First-principles data

Q: What does r2SCAN+rVV10 give for Hf(NEtMe)4 adsorbed on Ru(0001), with a quarter layer of O in hcp hollows (2×2) (coverage 0.57 per nm², intact)?
A: The shortest bond from adsorbate N to surface Ru is 2.25 Å, the shortest bond from adsorbate Hf to surface O is 2.10 Å, the shortest bond from adsorbate H to surface Ru is 1.94 Å, the maximum change in Hf–N bond length upon adsorption is 0.196 Å, the maximum change in C–H bond length upon adsorption is 0.041 Å and the maximum change in C–N bond length upon adsorption is 0.035 Å.